Computed values

The (111) surface of Cu2ZnO4 in Fd-3m (ending in Cu over Zn, from the bulk band edges) was studied in HSE06 hybrid DFT, where its ionization potential equals 4.3 eV.

Within r²SCAN+rVV10 with HSE06 band edges, S on the Se site in ordered GeSe₀.₅S₀.₅ in Pmc2₁, No. 26 (Δμ at the growth limit of lowest defect ΔH_f) is found to have an energy of defect formation with the Fermi level at the gap centre of -0.10 eV.